At the PBEsol level, Li on C's site in 4H-SiC (P63mc) (4H polytype, quasi-cubic (k) C site, charge +3, Li relaxed off the site, like an interstitial beside a vacancy) (remark: from a small supercell, whose images affect the defect strongly) shows an on-site force constant of Li (softest direction) of 7.2 eV/Å², an on-site force constant of Li (intermediate direction) of 12.0 eV/Å² and an on-site force constant of Li (stiffest direction) of 12.2 eV/Å².